Simulation summary

compound & symmetry & functional & remark & formation energy [eV per atom] \\
\hline
Ag2 Se4 W1 & I$\bar{4}$2m & rev-vdW-DF2 & - & -0.2 \\
Cd2 Hg2 Te7 Zn3 & R3m & DFT-LDA & doubtful: it includes the strain energy of another functional's geometry & -0.1 \\
WZrMo2S8 & P-6m2 & vdW-DF2 & - & -1.0 \\
Cd2 Pd2 Sc1 & C2/m & r²SCAN & - & -0.6 \\
As1 Pd1 Ti1 & P$\bar{6}$2m & PET-OMat-S (machine-learned potential) & - & -0.7 \\
Al2 As4 In3 Sb1 & Imm2 & MS0 & doubtful: it includes the strain energy of another functional's geometry & -0.3 \\
Ba1 S3 Ti1 & Cmmm & HSE & - & -1.8 \\
Ga2 In3 Rh1 & Immm & HSE & - & -0.2 \\
ScAlO2Cl2 & Pmm2 & r2SCAN+D3(BJ) & - & -2.9 \\
LaRu2Zn3 & P6/mmm & rev-vdW-DF2 & doubtful: it includes the strain energy of another functional's geometry & -0.2 \\
At1 Cl2 Li3 & Imm2 & HSE & - & -1.8 \\
Bi1 Ga1 In1 P1 & Cc & GGA-PBEsol & - & -0.1 \\
HfRuVSi2 & I-4m2 & DFT-LDA & doubtful & -0.6 \\
Rh4Sn7Pb & P-43m & MACE-MPA-0 (machine-learned potential) & - & -0.4 \\
Mn2FeC6As6 & P-31m & mBEEF & doubtful: it includes the strain energy of another functional's geometry & 1.2 \\
Ca1 Mn2 P2 & P$\bar{3}$m1 & r²SCAN & doubtful & -0.8 \\